DFT results

Crystal; Space group; Functional; Result; lab value
TaMo4 intermetallic; I4/mmm; r2SCAN; "reflectivity at 450 nm 58 %; reflectivity at 550 nm 59 %; reflectivity at 633 nm 61 %; reflectivity at 650 nm 62 %"; -
Sc2CuAu2ZnAl2; P-4m2; r2SCAN; "L* (CIELAB colour) 78; CIELAB red-green coordinate a* 3; colour coordinate b* 5; C* value in CIELAB color space 6"; -
calcium iridium silicide Ca2IrSi2; C2/m; r2SCAN; "bare Drude plasma energy 2.92 eV; unscreened plasma energy (minimum over polarisation directions) 1.95 eV; lowest volume plasmon energy E_p 15.70 eV; solar-weighted absorptance of an optically thick sample 55 %; VLT (10 nm film) 31 %; spectral width of the indefinite-permittivity range 0.00 eV"; -
calcium yttrium uranium nitride Ca3Y2UN6; C2/m; r2SCAN; calculated electronic band gap 1.72 eV; -
pyrochlore In2Si2O7; -; GW (G0W0@r2SCAN); calculated electronic band gap 4.35 eV; -
Ca5Ag4Au; P4/mmm; r2SCAN; "elastic modulus c11 61.3 GPa; elastic modulus c12 33.8 GPa; elastic modulus c13 33.5 GPa; elastic modulus c33 60.5 GPa; elastic modulus c44 19.1 GPa; elastic modulus c66 19.0 GPa"; -
zinc nickel fluoride ZnNiF4; P-1; r2SCAN+U; "Néel temperature 6.8 K; T_ord (mean field) 16 K; paramagnetic Curie–Weiss temperature -18 K; bandwidth of spin-wave excitations 4.5 meV; maximum spin wave speed c_max 2.2 km s⁻¹; minimum spin-wave velocity 0.48 km s⁻¹"; -
La6SeBr8; R-3; r2SCAN+rVV10; "La 5d orbital occupancy per atom 2.1; normalized first moment of the occupied La 5d projected density of states about E_F -3.16 eV; La 4f orbital occupancy per atom 0.2; normalized first moment of the occupied La 4f projected density of states about E_F -2.12 eV; Se 4p orbital occupancy per atom 4.2; normalized first moment of the occupied Se 4p projected density of states about E_F -4.70 eV"; -
Sr6MgIn5 intermetallic; Immm; r2SCAN; "elastic modulus c44 28.6 GPa; elastic modulus c55 9.1 GPa; elastic modulus c66 30.8 GPa"; -
LaPt2Sn intermetallic; P63/mmc; r2SCAN; "⟨q_Bader⟩(La) 1.67 e; ⟨q_Bader⟩(Pt) -1.11 e; ⟨q_Bader⟩(Sn) 0.56 e"; -
EuAuIn2 intermetallic; Cmcm; r2SCAN; "saturation magnetic polarisation J_s 0.84 T; spin polarization at E_F 24 %"; -
Ca3Au7Sn2Ge2; Imm2; r2SCAN; "Au 5d orbital occupancy per atom 9.7; normalized first moment of the occupied Au 5d projected density of states about E_F -4.87 eV; Sn 5s orbital occupancy per atom 1.6; normalized first moment of the occupied Sn 5s projected density of states about E_F -7.60 eV; Sn 5p orbital occupancy per atom 3.1; normalized first moment of the occupied Sn 5p projected density of states about E_F -3.43 eV"; -
PdTiF6; R-3; r2SCAN; "principal EFG component V_zz at the Ti site -0.41 ×10²¹ V/m²; asymmetry parameter η of the Ti EFG tensor 0.10; unsigned quadrupole coupling constant (QCC) of Ti 2.44 MHz; highest pure quadrupole resonance frequency of titanium 0.522 MHz; principal EFG component V_zz at the F site 9.47 ×10²¹ V/m²; asymmetry parameter η of the F EFG tensor 0.24"; -
La2Pd4GaAl; P-3m1; r2SCAN; "spectral width of the indefinite-permittivity range 0.00 eV; average interband dielectric loss factor ε″ over the 800–2500 nm band 28"; -
strontium scandium aluminum oxide Sr3ScAl2O8; C2/c; HSE06; calculated electronic band gap 2.23 eV; -
cesium manganese fluoride Cs3MnF7; P4/mbm; r2SCAN+U; "mean Bader basin volume V_Bader of Cs 34.4 Å³; mean Bader basin volume V_Bader of Mn 6.2 Å³; mean Bader basin volume V_Bader of F 15.4 Å³"; -
cesium silver gallium fluoride CsAg2GaF6; R-3; r2SCAN; formation energy -2.25 eV/atom; -
rubidium sodium lanthanum chloride RbNa2LaCl6; R3; r2SCAN+rVV10; energy offset between the first and second valence bands 0.00 eV; -
PdCuAl3 intermetallic; Cmc21; r2SCAN; "principal EFG component V_zz at the Pd site 0.67 ×10²¹ V/m²; asymmetry parameter η of the Pd EFG tensor 0.87; unsigned quadrupole coupling constant (QCC) of Pd 10.7 MHz; highest pure quadrupole resonance frequency of palladium 2.88 MHz; principal EFG component V_zz at the Cu site 0.73 ×10²¹ V/m²; asymmetry parameter η of the Cu EFG tensor 0.21"; -
Na2CeThSe4; P2/m; r2SCAN+rVV10; Ce spin moment magnitude (with SOC) 1.11 μ_B; -
Y3Pd4In4 intermetallic; Immm; r2SCAN; "absorption cross section per particle volume (C_abs/V) for a small sphere immersed in water, 400 to 700 nm 20 μm²/μm³; absorption cross section per particle volume (C_abs/V) for a small sphere immersed in water, 700 to 1350 nm 5.9 μm²/μm³"; -
cesium thallium strontium chloride CsTl2SrCl5; Immm; HSE06; calculated electronic band gap 5.09 eV; -
VRuRhIr; Pmmm; r2SCAN; "real part of the dielectric function at 633 nm -1.2; imaginary relative permittivity (2nk) at 633 nm 54"; -
aluminum oxide Al2O3; Pbcn; GW (G0W0@r2SCAN); calculated electronic band gap 8.99 eV; Al2O3 (sapphire, R-3c): band gap 9.25 eV
vanadium ruthenium germanide VRuGe; P-3m1; r2SCAN; "worst-axis ρ_0λ 14.1 ×10⁻¹⁶ Ω m²; spin polarization of the current -14 %"; -
niobium iron silicide Nb2FeSi3; P63/mmc; r2SCAN; "modulus of elasticity in shear 144 GPa; elastic modulus (E) 357 GPa; ν 0.24; mass density 6.87 g/cm^3; bulk modulus of elasticity 229 GPa; universal anisotropy index A^U 0.11"; -
C12H23PSe; P-1; r2SCAN+rVV10; "principal EFG component V_zz at the P site 1.38 ×10²¹ V/m²; asymmetry parameter η of the P EFG tensor 0.81; principal EFG component V_zz at the Se site 49.2 ×10²¹ V/m²; asymmetry parameter η of the Se EFG tensor 0.05"; -
Rh3Bi intermetallic; Pm-3m; r2SCAN; "Rh 4d orbital occupancy per atom 8.3; normalized first moment of the occupied Rh 4d projected density of states about E_F -2.28 eV; Bi 6s orbital occupancy per atom 1.7; normalized first moment of the occupied Bi 6s projected density of states about E_F -11.39 eV; Bi 6p orbital occupancy per atom 2.9; normalized first moment of the occupied Bi 6p projected density of states about E_F -4.72 eV"; -
FeNi2 intermetallic; Pnma; r2SCAN; "mean Bader basin volume V_Bader of Fe 10.4 Å³; mean Bader basin volume V_Bader of Ni 11.3 Å³"; -
LaAu2; I41/amd; r2SCAN; worst-axis ρ_0λ 23.0 ×10⁻¹⁶ Ω m²; -
lanthanum bismuth oxide LaBiO4; C2/c; GW (G0W0@r2SCAN); "calculated minimum direct band gap 2.71 eV; Z_VBM 0.72; QP renormalization factor Z_CBM 0.78; calculated band gap including spin-orbit coupling 2.66 eV; calculated E_g^dir (with SOC) 2.74 eV"; -
yttrium ruthenium boride YRu2B2; I4/mmm; r2SCAN; "reflectivity at 450 nm 37 %; reflectivity at 550 nm 41 %; reflectivity at 633 nm 38 %; reflectivity at 650 nm 38 %"; -